1. Co20V3B6 in Fm-3m, #225: r²SCAN site moments (B) -0.08 μB
2. RhNi2Co3 in Fddd, #70: r²SCAN site moments (Ni) 0.79 μB, site moments (Rh) 0.83 μB
3. NpK2CsCl6 in P21/c, #14: r2SCAN+U site moments (Np) 3.70 μB
4. GaCo2Ge in P4/mmm, #123: r²SCAN site moments (Co) 0.83 μB
5. MnCuS2 in P-4m2, #115: r²SCAN site moments (Cu) -0.20 μB, site moments (Mn) 3.90 μB, site moments (S) -0.08 μB
6. InSr4N in Cmcm, #63: r2SCAN+rVV10 site moments (In) -0.17 μB
7. UCrLiS4 in Imma, #74: r²SCAN site moments (Cr) 2.83 μB, site moments (U) 1.94 μB
8. CrZnRbCl6 in P312, #149: r2SCAN+U+rVV10 site moments (Cr) 2.74 μB
9. NiRhP6 in C2/m: r²SCAN site moments (Ni) 0.13 μB
10. PaHgPbBr6 in P-31c, #163: r2SCAN+rVV10 site moments (Pa) 0.97 μB
11. NiMg7Si4O16 in P-1, #2: r2SCAN+U site moments (Ni) 1.70 μB
12. Co5Mn in Cmmm, #65: r²SCAN site moments (Mn) 3.44 μB
13. NiSbO4 in I41md, #109: r2SCAN+U site moments (Ni) 1.23 μB
14. Ni3CoLa2P4 in P-4m2, #115: r²SCAN site moments (Co) 1.40 μB
15. NpZnCsTe3 in Cmcm, #63: r2SCAN+rVV10 site moments (Np) 3.83 μB
16. U2Li3KSe6 in C2/m, #12: r2SCAN+rVV10 site moments (U) 1.96 μB
17. PtCo4 in I4/m, #87: r²SCAN site moments (Co) 2.04 μB, site moments (Pt) 0.40 μB
18. Rb2GdCl5 in Pnma: r2SCAN+rVV10 site moments (Gd) 6.96 μB
19. Fe4MnHf in F-43m, #216: r²SCAN site moments (Hf) -0.56 μB, site moments (Mn) 3.61 μB, site moments (Fe) 2.37 μB
20. Ta6PaCl18 in R-3, #148: r2SCAN+rVV10 site moments (Pa) 0.93 μB
21. AmNpO5 in C2/c, #15: r²SCAN site moments (Np) -0.95 μB, site moments (Am) 4.58 μB
22. Fe3Cr in Pm-3n, #223: r²SCAN site moments (Cr) -2.42 μB, site moments (Fe) 2.76 μB
23. RuNi4Fe in P-1, #2: r²SCAN site moments (Fe) 3.15 μB, site moments (Ru) 0.47 μB
24. MnNiTlSe3 in P21/m, #11: r²SCAN site moments (Ni) -1.00 μB, site moments (Mn) 3.75 μB
25. Ba2CaMnFe2F14 in C2/c: r2SCAN+U site moments (Mn) -4.16 μB, site moments (Fe) 4.05 μB
26. NiTcO2 in C2/m: r2SCAN+U site moments (Ni) 1.22 μB, site moments (Tc) -0.07 μB
27. GaTiMn2 in Fm-3m, #225: r²SCAN site moments (Mn) 3.21 μB, site moments (Ti) -1.23 μB, site moments (Ga) -0.09 μB
28. IrCoFe6 in Cmmm, #65: r²SCAN site moments (Co) 1.97 μB, site moments (Ir) 0.77 μB
29. SrPtRuO6 in P312: r²SCAN site moments (Pt) -0.07 μB, site moments (Ru) 1.18 μB, site moments (O) 0.07 μB
30. GaMoMn2 in P4/mmm, #123: r²SCAN site moments (Mn) 3.41 μB, site moments (Mo) -0.95 μB, site moments (Ga) -0.12 μB
31. Pu2YF8 in C2/m, #12: r2SCAN+U site moments (Pu) 4.79 μB
32. MnNbY2Si2 in P-4m2, #115: r²SCAN site moments (Y) 0.11 μB, site moments (Nb) -0.42 μB, site moments (Mn) 3.36 μB, site moments (Si) -0.06 μB